{"compound": "PbO (lead oxide)", "space_group": "No. 225", "method": "vdW-DF2", "isotropic aggregate V_P [km s⁻¹]": 3.806, "polycrystalline transverse sound velocity [km s⁻¹]": 2.075, "θ_D^el [K]": 254.3}